{"formula": "monoclinic Ba₂OsHO₆", "sg": "Cm", "case": "Rb_Ba, 1 in 10", "xc": "HSE06", "remark": "not the ground state", "calculated gap between the highest occupied and lowest unoccupied levels [eV]": 1.158, "net μ_spin per cell [μB]": 4, "largest atomic spin magnetic moment [μB]": 0.452}
{"formula": "trigonal ordered Sn₀.₂₅Ge₀.₃₁₂₅Si₀.₄₃₇₅", "sg": "P3m1", "case": "Pb_Si (site 5 of 7), 1 in 21", "xc": "PBEsol", "calculated gap between the highest occupied and lowest unoccupied levels [eV]": 0.000}